Calculated properties

PBEsol run on CaFeIrP2 (I-4m2), (100) surface, 3.9 Å film (remark: doubtful: the cells may differ in a second way, such as a distortion that only some of them made, so their differences needn't come from the stated change) finished: WF = 4.00 eV
LDA run on (001) MgTi₄O₈ surface (F-43m), film 8.4 angstroms in thickness finished: density of states N(E) averaged over approximately EF ± 0.2 eV = 0.461 states/eV per atom
PBEsol run on HfTiNbSi₆ (Imm2) (remark: without LO-TO splitting) finished: maximum zone-center phonon frequency (no LO-TO splitting) = 339 cm⁻¹
MACE-MPA-0 (machine-learned potential) run on CdHg₃STe₃ (Amm2) finished: arithmetic mean of the Voigt and Reuss shear moduli = 13.73 GPa, Hill Young's modulus EH = 36.55 GPa, Voigt-Reuss-Hill Poisson ratio ν_VRH = 0.331, longitudinal sound velocity vl (polycrystalline) = 2.815 km s⁻¹, transverse elastic wave velocity in the polycrystal = 1.417 km s⁻¹, Debye temperature from elastic constants = 145.6 K